{"formula": "F migration in bulk W", "xc": "DFT-PBEsol", "remark": "the same calculation in r2SCAN missed its lab check", "substitutional F energy relative to the most stable F site there [eV]": 0.00, "energy of F in the interstitial position above its ground-state configuration there [eV]": 0.68}